Calculated properties

Crystal	Symmetry	Case	Functional	Remark	Result
isolated S⁰–Sn⁰ atom pair	-	ΔE = E_pair − ΣE_atom, lowest electronic state identified	scalar-relativistic CCSD(T)	not checked against measurements	potential energy of interaction with the atoms 0.6 Å apart 866.4 eV; potential energy of interaction with the atoms 0.7 Å apart 520.3 eV; potential energy of interaction with the atoms 0.8 Å apart 312.7 eV; potential energy of interaction with the atoms 0.9 Å apart 194.0 eV; potential energy of interaction with the atoms 1 Å apart 124.7 eV; potential energy of interaction with the atoms 1.1 Å apart 82.05 eV
interstitial K solute atom in hydrogen-containing amorphous silicon nitride (SiN:H, 20% H)	-	charge: +1, configurational average over supercells	r2SCAN	the glass is a bond-switching model; the guest binds to a flaw of the glass in some cells	Bader charge of K in the initial-state minimum before the hop 0.83 e; total magnetic moment in the initial state of migration 0 Bohr magnetons; shortest interatomic distance to K in the initial state of migration 2.56 angstrom; strain energy of the amorphous host at the initial state of the hop 0.45 eV
ScAl7N8	Cm	Fe on Sc's site, an ordered alloy, in the growth that favours it most, with chemical potentials relative to the elements of 0 eV for Fe and -3.33 eV for Sc	r2SCAN with HSE06 band edges	the host itself is unstable; the chemical potentials are unsure; an unsure finite-size correction; not checked against measurements	formation energy (charge +3, Fermi level at VBM) -2.13 eV
cuprite (Cu₂O)	-	interstitial sodium (Naᵢ) diffusion, path: the lowest for long-range travel, charge +1	HSE06	not checked against measurements	barrier height for migration 0.16 eV; activation volume for migration (positive when the barrier increases with pressure) 1.5 Å3; biaxial strain sensitivity of the activation energy for migration, (001) plane, tension positive, signed minimum over orientations -18 meV/%; rate of change of the diffusion barrier with equibiaxial tensile strain in the (001) plane, highest value over orientations 27 meV/%; minimum strain derivative of the migration barrier over orientations, uniaxial stress along [110] (tensile strain positive) -24 meV/%; maximum strain derivative of the migration barrier over orientations, uniaxial stress along [110] (tensile strain positive) 15 meV/%
ZnGaInO₄	P2/m	rhodium atom occupying a gallium lattice site (RhGa), Ga and Zn arranged in rows, +1 charge state, total spin 1/2, symmetry close to Cs	r2SCAN on HSE06 geometries	-	total spin-up minus spin-down population of the Ga atoms 0.02 electrons; total spin-up minus spin-down population of the In atoms 0.00 electrons; total spin-up minus spin-down population of the O atoms 0.35 electrons; total spin-up minus spin-down population of the Rh atoms 0.61 electrons; total spin-up minus spin-down population of the Zn atoms 0.02 electrons
first transition state in the aqueous cleavage of the Ge-H bond of Ge(GeH3)2F-H (a cluster model of germanium) by HF	-	3 further explicit waters, etchant at 1 mol/L, associative path; at this point: Ge-F forms and 2 H transfers	ωB97M-V/SMD//B3LYP-D4	-	Ge-H WBO (bond to leaving group) 0.94; IAO partial charge of the central Ge 0.63 e; IAO charge on the leaving H -0.09 e; Wiberg index for the partially formed Ge-F bond 0.18
In_2 cluster adsorbed on Mo(110)	-	putative global minimum, unreacted with the surface	RPBE	the same calculation in r2SCAN+rVV10 missed its lab check	cluster binding energy per atom vs. separated adatoms on the surface (positive = bound) 0.07 eV; detachment energy of one atom to an isolated adatom 0.15 eV; Eb/n relative to isolated gas-phase atoms (positive = bound) 2.65 eV
surface reaction SiI₃CH₂CHCH₂_ads → CH₂CHCH₂_ads + SiI₃_ads at the Ni/Si-terminated (111) surface of NiSi	-	-	RPBE//rev-vdW-DF2	-	activation energy (Ea) relative to the adsorbed reactant state 1.26 eV; transition-state energy referenced to the vapor-phase reactant 0.84 eV